Calculated properties

Compound & Space group & System & Method & Remark & Result \\
\hline
ordered Ta0.5Nb0.5 & P21/m, no. 11 & - & GGA-PBEsol & - & volume per atom 17.6 Å3/atom \\
Pt3Cu2 & R-3m & - & mBEEF & - & formation energy from the elements -0.17 eV/atom \\
MgSiO3 post-perovskite & Cmcm & +2% uniaxial strain along [010] & r²SCAN & - & largest Mg–ligand distance in the first coordination shell 2.285 angstrom; average transverse strain -0.219 % \\
MgP2O6 & P-31m, no. 162 & - & r²SCAN & - & directional harmonic mean hole mass ⟨1/mh*⟩⁻¹ 2.724 m0 \\
RuIr & P4/mmm & - & PET-OMAD-S (machine-learned potential) & - & incompressibility 345 GPa \\
CrLi2OF5 & Cm, no. 8 & - & TM & - & highest spin magnetic moment among all atomic sites 1.041 μB \\
SrLiNaSiO4 & I-4, no. 82 & -2% equibiaxial strain in (001) & r²SCAN & - & lattice parameter along the a axis 5.241 angstrom; c-axis length 6.858 angstrom; ρ 3.696 g cm⁻³; nearest-neighbor distance averaged over all atoms 1.862 angstrom; shortest center-to-vertex distance in the Si coordination polyhedron 1.640 angstrom; largest Si–ligand distance in the first coordination shell 1.640 angstrom \\
AcAgPH & P4/nmm, no. 129 & shear strain of +3.6% between the [100] and [001] directions & r²SCAN & - & nearest-neighbor distance averaged over all atoms 2.613 angstrom; shortest center-to-vertex distance in the H coordination polyhedron 2.562 angstrom; largest H–ligand distance in the first coordination shell 2.621 angstrom \\
La-Ti-Ga compound LaTi2Ga2 & I4/mmm, no. 139 & - & HSE06 & - & DOS near EF (about ±0.2 eV) 0.611 states/eV per atom; spin polarization near the Fermi level -1.55 %; highest spin magnetic moment among all atomic sites 1.097 μB \\
Fe2MgSiP & I4mm, no. 107 & - & PBEsol+DMFT & - & largest paramagnetic-state d-shell local moment at long times 0.279 μB; largest instantaneous d-shell magnetic moment 1.647 μB; quasiparticle mass enhancement 1.376 \\
In-Cu-Sn compound InCu5Sn2 & Amm2, no. 38 & - & r²SCAN & doubtful & DOS near EF (about ±0.2 eV) 0.227 states/eV per atom \\
AlGaB3N5 & R3m, no. 160 & - & GGA-PBEsol & - & volume per atom 7.8 Å3/atom \\
Zn5MgSSe5 & Cm, no. 8 & - & HSE06 & - & calculated bandgap 2.12 eV \\
Au-Ag-In compound AuAg2In & I-4m2, no. 119 & - & r²SCAN & without LO-TO splitting & highest Γ-point phonon frequency 145 cm^-1 \\
TiW2RuN2 & Imm2 & - & LDA & - & DOS near EF (about ±0.2 eV) 0.450 states/eV per atom \\
PtSn2S3Se3 & P3m1, no. 156 & +1.2% [0001] uniaxial strain & PET-OMat-S+D3(BJ) (machine-learned potential) & - & lowest optical phonon frequency at Γ (imaginary shown as negative) 25.64 cm^-1 \\